Computed values

When a Si atom (bonded to 1 H at 1.47 Å, 2 Ge at 2.36 Å and 1 Si at 2.40 Å; 0.6 Å into the Si0.75Ge0.25 from the Si0.75Ge0.25/SiO2 interface at the channel's lower face) in a stack of HfO2/SiO2/Si0.75Ge0.25(001) (channel strained to Si) is calculated with HSE06 ΔSCF (remark: atoms' shifts narrowly missed their lab check; one small model of the interface; the alloy is an ordered stand-in; the frozen core made Si's shifts 12% too large in test molecules), the Si 2p core-level shift with respect to the mean binding energy in the Si0.75Ge0.25 interior is 0.00 eV.

When acetic acid adsorbed on Si(100)-(2×1), with one H on each dimer atom (coverage 0.85 per nm², reacted: 1 of its O on 1 Si, 1 of its C on 1 Si, inserted into a surface bond, and in the surface 1 Si-Si bond opened) is calculated with r2SCAN+rVV10 (remark: not checked against measurements; other products may be lower), the energy of reactive adsorption from the gas phase, negative for exothermic adsorption is -0.67 eV.

We ran GGA-PBEsol on substitutional fluorine on the arsenic site in c-BAs (neutral, F relaxed off the site) (remark: from a small supercell, whose images affect the defect strongly) and found that its smallest eigenvalue of the on-site force-constant matrix of F is 2.7 eV/Å², its on-site force constant of F along the intermediate principal axis is 2.7 eV/Å² and its largest eigenvalue of the on-site force-constant matrix of F is 22.1 eV/Å².

We ran LDA on Sc-doped, O-deficient tetragonal Hf0.5Zr0.5O2 (P42/nmc) with Sc on 6.25% of cation sites and compensating vacancies on 1.56% of O sites (clamped to the polar phase's (001) plane at -1% biaxial strain, in its own lowest orientation, one quasi-random Hf15Zr15Sc2O63 cell) (remark: the same calculation in r2SCAN+rVV10 missed its lab check) and found that its average low-frequency dielectric constant at constant strain is 42.2, its static κ normal to the film at fixed strain, in-plane fourfold axis is 54.9, its minimum principal value of the static relative permittivity tensor at fixed strain is 20.2, its intermediate principal clamped static permittivity ε^S is 48.3 and its largest principal static relative permittivity ε^S is 58.0.

When the gas-phase reaction Ru(CO)4(N2) → Ru(CO)4 + N2 is calculated with PBE0-D3(BJ), the interatomic distance from ruthenium to the nitrogen atom of the leaving ligand in the reactant is 2.043 Å, the total WMBO to the leaving ligand is 0.42, the reciprocal of the compliance constant of the bond that breaks is 151 N/m, the QTAIM charge of the leaving ligand in the reactant is -0.09 e and the ΔE_elec for dissociation into unrelaxed fragments is 113 kJ mol⁻¹.

When monoclinic (P21/c) Hf0.5Zr0.5O2 with Ti on 6.25% of the cation sites (clamped to the polar phase's (001) plane at +2% biaxial strain, in its own lowest orientation, one quasi-random Hf15Zr15Ti2O64 cell) is calculated with GGA-PBEsol (remark: not checked against measurements), the shortest pseudocubic lattice parameter is 5.112 Å, the intermediate pseudocubic lattice parameter is 5.114 Å and the largest pseudocubic lattice parameter is 5.338 Å.

We ran detailed balance with unit sticking on RPBE//rev-vdW-DF2 on atomic Br adsorbed on Si/Ti-terminated C54-TiSi2(131) (axes a < b < c) (remark: the same calculation in rev-vdW-DF2 missed its lab check on binding energies) and found that its log₁₀ of the desorption rate coefficient in s⁻¹ at 200 °C is -21.0, its log₁₀ of the desorption rate coefficient in s⁻¹ at 300 °C is -14.9 and its log₁₀ of the desorption rate coefficient in s⁻¹ at 400 °C is -10.6.

When the gas-phase protolysis CoCp(CO)2 + HI → CoI(CO)2 + CpH is calculated with PBE0-D3(BJ)//ωB97X-D3(BJ) (remark: the same calculation in ωB97M-V missed its lab check on activation energies), the enthalpy barrier at 298 K with respect to the free reactants on the triplet potential energy surface is 47.2 kJ mol⁻¹.